| Formula | Space group | Functional | Remark | Result |
|---|---|---|---|---|
| Zn3HfPN5 | Cm, No. 8 | r2SCAN+rVV10 | - | V/N 11 Å³ per atom |
| LiCoNi4Ga2 | R-3m, No. 166 | GGA-PBEsol | the magnetic order is undecided | net magnetic moment μ 0.0 Bohr magnetons per atom |
| indium monoantimonide | C2/m, No. 12 | r2SCAN with spin-orbit coupling | - | signed inversion gap at the r2SCAN level (positive if normal, negative if inverted) -0.55 eV |
| HfNb2MoS2 | P4mm | MS2 | - | V/N 17 Å³ per atom |
| NbVSe6 | P21/m, No. 11 | r2SCAN+D4 | - | D_calc 6.06 g/cm^3; energy relative to the most stable decomposition products 48 meV/atom; DOS at EF 0.28 per eV per atom |
| Mg2MnRuN4 | I-4m2, No. 119 | r²SCAN | - | ΔHf -0.5 eV/atom |
| Ba2CuTaTe5 | Pm, No. 6 | r²SCAN | - | V/N 38 Å³ per atom |
| WNF | P21/c | r²SCAN | - | V/N 13 Å³ per atom |
| CaCdSe2 | P3m1, No. 156 | r²SCAN | - | net magnetic moment μ 0.0 Bohr magnetons per atom |
| AlGe | Cmcm, No. 63 | r²SCAN | - | V/N 20 Å³ per atom |
| CuTiTeO5 | P212121, No. 19 | r2SCAN+rVV10 | - | net magnetic moment μ 0.0 Bohr magnetons per atom |
| CrNiSi2 | R3, No. 146 | r²SCAN | - | D_calc 5.95 g/cm^3; energy relative to the most stable decomposition products 84 meV/atom; atomisation energy per atom 4.66 eV/atom; DOS at EF 0.31 per eV per atom |